Calculated properties

* HCOOH* → HCO* + OH* step on acac-precovered Ru(0001) (2.5 acac nm⁻²), 1.59 nm² cell, acac: acetylacetonate: RPBE//rev-vdW-DF2 (remark: not checked against measurements; an adsorbed state may be short-lived) ΔE<sub>rxn</sub> (species adsorbed separately) -0.73 eV
* the reaction CH3CHCHCH2* → CH2CHCHCH2* + H* on Rh(100): r2SCAN+rVV10//rev-vdW-DF2 (remark: not checked against measurements) ΔE<sub>rxn</sub> (species adsorbed separately) -0.51 eV
* elementary step cyclo[CH<sub>2</sub>CH<sub>2</sub>CH<sub>2</sub>CH<sub>2</sub>CH]* → cyclo[CH<sub>2</sub>CH<sub>2</sub>CH<sub>2</sub>CHCH]* + H* on the Hf/N-terminated HfN(100) surface: r2SCAN+rVV10//rev-vdW-DF2 (remark: not checked against measurements) ΔE<sub>rxn</sub> (species adsorbed separately) -0.11 eV
* CH<sub>3</sub>CH(CH<sub>2</sub>)CH<sub>3</sub> detachment step on Al–Ru-terminated RuAl(110) (Al(CH<sub>3</sub>CH(CH<sub>2</sub>)CH<sub>3</sub>)2(acac)* → Al(CH<sub>3</sub>CH(CH<sub>2</sub>)CH<sub>3</sub>)(acac)* + CH<sub>3</sub>CH(CH<sub>2</sub>)CH<sub>3</sub>*), acac: acetylacetonate: rev-vdW-DF2 (remark: this method puts whole depositions too far uphill) ΔE<sub>rxn</sub> (species adsorbed separately) -0.64 eV